Calculated properties

crystal & space group & theory & remark & result \\
\hline
TiSnO4 & I41md & r2SCAN & without LO-TO splitting & top optical phonon 779 cm⁻¹ \\
RbAgO & I4/mmm, #139 & r2SCAN & - & calculated least direct gap 1.84 eV \\